InPt4Sc3 [R-3m] by DFT-HSE06 => near-Fermi-level density of states (DOS, window half-width ≈ 0.4 eV) 0.409 states/eV per atom
Zr3MgN [Pm-3m], neutral V_N, 35-atom cell by r2SCAN+rVV10+SOC => near-Fermi-level density of states (DOS, window half-width ≈ 0.4 eV) 0.610 states/eV per atom
Mn3Al10 [P63/mmc], Fe substituting for Mn, 1 in 6 by TM => near-Fermi-level density of states (DOS, window half-width ≈ 0.4 eV) 0.448 states/eV per atom, near-EF spin polarization -1.24 %, net spin magnetisation per cell 8.261 μB, maximum site-projected spin moment 1.640 μB
IrBaO3 [C2/c], Ca_Ba (10-fold site), 1 in 6 by DFT-r2SCAN => near-Fermi-level density of states (DOS, window half-width ≈ 0.4 eV) 0.583 states/eV per atom
V4C2PS [P-6m2], N_C, 1 in 8 by DFT (LDA) => near-Fermi-level density of states (DOS, window half-width ≈ 0.4 eV) 0.647 states/eV per atom
V [Im-3m], Mg_V, 1 in 32 by DFT-r2SCAN => near-Fermi-level density of states (DOS, window half-width ≈ 0.4 eV) 1.474 states/eV per atom
Al2Pt3Mg3 [P63/mcm], Sn_Al, 1 in 8 by DFT-PBEsol => near-Fermi-level density of states (DOS, window half-width ≈ 0.4 eV) 0.340 states/eV per atom
Ga2Zn7Sc3 [C2/m], Ge_Ga, 1 in 6 by HSE12s => near-Fermi-level density of states (DOS, window half-width ≈ 0.4 eV) 0.479 states/eV per atom